With r²SCAN, we obtain for AlB2-type MnB2 (P6/mmm) (+1.5% uniaxial strain along [1-100]) a magnetic moment of 0.00 μB per atom. When unstrained MnB2 (AlB2 type, P6/mmm) is measured, the saturation moment per atom is 0.0633 μB.